First-principles data

r²SCAN gives RuRh4Ga5 (R-3m) a cell volume per atom of 13.5 Å³ per atom.
Experimentally, AuCd (phase not stated) has a formation enthalpy of -9.28 kcal/mol (298.15 K). r²SCAN predicts that AuCd (I213) has a heat of formation of -0.15 eV atom⁻¹.
r²SCAN+rVV10 predicts that tetragonal K2Mn2OS2 (I4/mmm) has a calculated band-gap energy of 1.48 eV.
r²SCAN+rVV10 gives Na8Li25F33 (P-3m1) an incompressibility of 72 GPa.
HSE06 gives trigonal Ru2P2O7 (P-31m) a calculated band-gap energy of 2.01 eV.
r²SCAN+rVV10 gives rhombohedral Li3CrO4(OH) (R3m) a net spin moment of 0.00 μB/atom.
GGA-PBE predicts that orthorhombic K2Ni3S4 (Fddd) has a heat of formation of -0.74 eV atom⁻¹.
r²SCAN gives tetragonal BaMnAsH (P4/nmm) a net spin moment of 0.00 μB/atom.